Computed values

Within HSE06, TiSO5 (Pnma) (+4.5% [100]/[001] shear strain) is found to have a theoretical minimum vertical band gap of 3.610 eV.